Simulation summary

When an O atom (bonded to 1 In, 1 Ga and 2 Zn; 3.07 Å from the defect) at interstitial H (charge -1; as H on metal; nearest metals Zn at 1.6 Å, Zn at 1.7 Å, In at 2.6 Å, Ga at 2.9 Å and Zn at 3.2 Å) in a-InGaZnO (In:Ga:Zn = 2:1:1) is calculated with HSE06 on r²SCAN geometries (remark: such values missed their lab check; a learned potential made the glass; usually not the lowest form at this charge; includes a lasting rearrangement of the glass), the quadrupole coupling C_Q of ¹⁷O is 2.72 MHz.
When the neutral complex [SnCl4(H2O)2] in water (singlet with an octahedral ligand arrangement) is calculated with ωB97M-V/SMD//B3LYP-D4 with no outer waters, the HOMO energy is -10.760 eV, the LUMO energy (may be a diffuse state) is -0.866 eV, the continuum solvation energy is -114.5 kJ/mol and the dipole moment is 12.02 D.